DFT results

monoclinic bismuth diselenide (BiSe2) (C2/m, no. 12); r2SCAN+D4; volumetric mass density: 6.83 g/cm3; decomposition energy (negative if stable): 36 meV atom⁻¹
monoclinic Al4Cd7CaAs4S8 (Cm, no. 8); r2SCAN+rVV10; volumetric mass density: 4.50 g/cm3; decomposition energy (negative if stable): 28 meV atom⁻¹; cohesive energy (E_coh): 3.49 eV/atom
tetragonal CrTiSi2 (P4/mmm, no. 123); r2SCAN meta-GGA; volumetric mass density: 4.88 g/cm3; decomposition energy (negative if stable): 264 meV atom⁻¹; cohesive energy (E_coh): 4.66 eV/atom; density of states at the Fermi level: 0.39 per eV per atom
NbFe2Au7 (P4/mmm); r2SCAN meta-GGA; volumetric mass density: 15.85 g/cm3; decomposition energy (negative if stable): 41 meV atom⁻¹; cohesive energy (E_coh): 3.98 eV/atom; density of states at the Fermi level: 0.49 per eV per atom